formula & space group & system & method & IP [eV] \\
\hline
Ga₃AsSb₂ (100) surface & I-4m2 & 4.2 Å thick layer & r²SCAN & 5.01 \\